Computed values

Crystal & Space group & Case & Method & Remark & Conduction band minimum below the vacuum level [eV] \\
\hline
AlAsSiS & - & In substituting for Al in a sheet, 1 in 12 & DFT (r2SCAN) & doubtful & 3.84 \\
monoclinic As1 P3 & Pm, No. 6 & freestanding sheet, 3L & DFT (LDA) & doubtful & 4.22 \\
trigonal Fr1 H3 K2 & P$\bar{3}$m1, No. 164 & (11$\bar{2}$0) slab, 6.2 Å thick layer & DFT-PBEsol & - & 1.26 \\
Bi1 Br6 Rh1 & - & freestanding sheet & HSE03 & - & 4.56 \\
AuCuF6 & P21/c & (010) surface, 5.5 Å film & TASK & - & 8.69 \\
CsBi2F7 & - & (100) film, about 7 Å thick (on the ordered crystal's own axes), with Cl for the outermost F & HSEsol & - & 3.47 \\
trigonal In1 Se3 Y1 & P3m1, No. 156 & freestanding sheet, layer number N = 1 & rVV10 & doubtful & 6.46 \\
orthorhombic K3 Nb1 Se2 Te2 & Fmm2, No. 42 & (110) slab, 20.2 Å thick layer & DFT-PBEsol & - & 3.84 \\